DFT results

Formula; Symmetry; Case; Theory; Remark; Overall reaction energy, normalized per atom removed [eV]
bulk crystalline LaF3; P-3c1; etch reaction LaF3(s) + HCl(g) → LaF2Cl(g) + HF(g); r2SCAN+rVV10; -; 4.57
fluorinated monoclinic HfO2(-111), with 18.3 F per nm²; -; reaction Hf* + 4 F* + Hhfac(g) → Hf vacancy + HfF3(hfac)(g) + HF(g) at a top Hf atom (originally bonded to already come out onto the surface, 6.3 Å from its site, and has 6 F), in a rebuilt form of the surface, 1.31 nm² cell; ωB97M-V//r2SCAN+rVV10; "r2SCAN+rVV10 missed its lab check on which materials etch; the surface has many rebuilt forms, and lower ones may exist; the surface is metastable, as it has a lower form"; 2.77
(100) facet of HfF4; -; reaction Hf* + 4 F* + 2 SiH4(g) → Hf vacancy + HfH2F2(g) + 2 SiH3F(g) at a top Hf atom (originally bonded to 6 F), 1.52 nm² supercell; ωB97M-V//r2SCAN+rVV10; r2SCAN+rVV10 missed its lab check on which materials etch; 5.67
bulk crystalline HfF4; C2/c; etch reaction HfF4(s) + CH3OH(g) → HfF3(OCH3)(g) + HF(g); ωB97M-V//r2SCAN+rVV10; only r2SCAN+rVV10 has a lab check's verdict; 3.10